crystal & space group & case & method & remark & surface energy [J/m2] \\
\hline
Ti$_{2}$FePtSb$_{2}$ & I$\bar{4}$2d & (110) facet, 6.4 Å thick film & vdW-DF3-opt2 & doubtful: it includes the strain energy of another functional's geometry & 1.8 \\
RbNaO & P4/nmm & (100) facet, 10.1 Å thick film & SCAN & doubtful: it includes the strain energy of another functional's geometry & 0.5 \\
Mg$_{2}$AgAlS$_{4}$ & I$\bar{4}$2m & (100) facet, 14.2 Å thick film & vdW-DF3-opt2 & doubtful: it includes the strain energy of another functional's geometry & 1.0 \\
BaNbRhAs$_{2}$ & I$\bar{4}$m2 & (100) facet, 10.2 Å thick film & MACE-MPA-0 (machine-learned potential) & - & 1.0 \\
MgCd$_{5}$Te$_{6}$ & Cm & (010) facet, 13.7 Å thick film & r2SCAN+D3(BJ)-ATM & - & 0.4 \\
Y$_{6}$C$_{2}$NTe$_{3}$ & C2/m & (010) facet, 5.6 Å thick film & SOGGA & doubtful: it includes the strain energy of another functional's geometry & 1.5 \\
Ta$_{3}$NbV & C2/m & (010) facet, 6.8 Å thick film & DFT (PBEsol) & - & 2.5 \\
Bi$_{2}$Sb$_{2}$Te$_{3}$ & R$\bar{3}$m & (11$\bar{2}$0) facet, 10.9 Å thick film & HISS & doubtful: it includes the strain energy of another functional's geometry & 0.4 \\
AuBi2Sb & R-3m & (10-10) surface, 3.7 Å film & HISS & doubtful: it includes the strain energy of another functional's geometry & 0.3 \\
RhNiP & P4/nmm & (100) facet, 8.7 Å thick film & HISS & doubtful: it includes the strain energy of another functional's geometry & 2.0 \\
Ta$_{4}$AlSi & I422 & (100) facet, 9.3 Å thick film & hybrid DFT (HSE06) & doubtful: it includes the strain energy of another functional's geometry & 3.2 \\
Ti2RhC & R-3m & (11-20) surface, 5.9 Å film & DFT (r2SCAN) & - & 2.4 \\